Cs2BiSbO4 [C2] by r²SCAN+rVV10 -> elastic shear modulus 14 GPa, modulus of elasticity 35 GPa
Cu3Be2B2S7 [#5], NSP calculation by PBE -> elastic shear modulus 53 GPa, modulus of elasticity 135 GPa
MnCu2Zn [#225] by r²SCAN -> elastic shear modulus 40 GPa, modulus of elasticity 108 GPa
AgCdVO4 [#63] by r²SCAN -> elastic shear modulus 32.6 GPa, modulus of elasticity 89 GPa